First-principles data

| crystal | case | functional | remark | result |
|---|---|---|---|---|
| clean (0001) surface of β-Si3N4 | Hf atom (bonded to 4 Cl, and to 3 N of the surface) of intact adsorbed HfCl4, coverage 0.67 per nm² | r²SCAN ΔSCF on r²SCAN+rVV10 geometries | not checked against measurements; the surface is metastable, as it has a lower form; partly dissociated, with a bond stretched by over 18%; less sure for a transition metal in a compound | Hf 4f7/2 initial-state shift vs. Hf bound to 4 Cl in HfCl4(g) -0.14 eV |
| Si(100)-(2×1), with one OH and one H on each dimer, and every OH on the same side of the row | Hf atom (in Cl3Hf; bonded to 3 Cl, and to 2 O of the surface) of the adsorbed product of the step O-H* + HfCl4 → O-HfCl3* + HCl, coverage 0.85 per nm² | r²SCAN ΔSCF on r²SCAN+rVV10 geometries | not checked against measurements; the product may have lower forms; less sure for a transition metal in a compound | Hf 4f7/2 initial-state shift vs. Hf bound to 4 Cl in HfCl4(g) -1.27 eV |
| clean GaAs(110) surface | Hf atom (in C6H18HfN3; bonded to 3 N, and to 2 As of the surface) of the adsorbed product of the step Hf(NMe2)4 → Hf(NMe2)3* + NMe2*, coverage 0.74 per nm² | r²SCAN ΔSCF on r²SCAN+rVV10 geometries | not checked against measurements; the product may have lower forms; less sure for a transition metal in a compound | initial-state part of the Hf 4f7/2 shift (relative to Hf bonded to 4 N in gaseous Hf(NMe2)4) 2.45 eV |
| fluorinated (-111) surface of monoclinic HfO2 with 18.3 F atoms per nm² | surface Hf atom (bonded to 3 O and 4 F, and to I of the adsorbate; 1.9 Å below the adsorbate-free surface's top heavy atom) beside reacted HfI4 (split into HfI3 (on F) and I (on Hf)), coverage 0.76 per nm² | r²SCAN ΔSCF on r²SCAN+rVV10 geometries | its lab check passed, but had no case like this; the surface is metastable, as it has a lower form; other products may be lower; less sure for a transition metal in a compound | Hf 4f7/2 core-level shift excluding final-state screening, relative to the same line of the substrate 0.63 eV |
| (0001)-oriented hexagonal La2O3 with a hydroxylated surface carrying 10.0 OH sites per nm² | Hf atom (in Cl3Hf; bonded to 3 Cl, and to 3 O of the surface) of the adsorbed product of the step O-H* + HfCl4 → O-HfCl3* + HCl, coverage 0.83 per nm² | r²SCAN ΔSCF on r²SCAN+rVV10 geometries | not checked against measurements; one of several forms of this termination; the surface is metastable, as it has a lower form; the product may have lower forms; less sure for a transition metal in a compound | Hf 4f7/2 initial-state shift vs. Hf bound to 4 Cl in HfCl4(g) -2.91 eV |
| fluorinated wurtzite ZnO(10-10), with 11.9 F per nm² | Hf atom (in Cl3Hf; bonded to 3 Cl, and to 2 F and O of the surface) of reacted HfCl4 (split into Cl3Hf (on F, O and Zn) and Cl (on Zn)), coverage 0.75 per nm² | r²SCAN ΔSCF on r²SCAN+rVV10 geometries | not checked against measurements; the surface is metastable, as it has a lower form; other products may be lower; less sure for a transition metal in a compound | Hf 4f7/2 initial-state shift vs. Hf bound to 4 Cl in HfCl4(g) 0.89 eV |
| bare NiAl(110) | Hf atom (bonded to 3 N and 5 C) of intact adsorbed HfCp(NMe2)3, coverage 1.08 per nm² | r²SCAN ΔSCF on r²SCAN+rVV10 geometries | not checked against measurements; less sure for a transition metal in a compound | initial-state part of the Hf 4f7/2 shift (relative to Hf bonded to 3 N and 5 C in gaseous HfCp(NMe2)3, after adding the adsorbate-free surface's work function) 2.25 eV |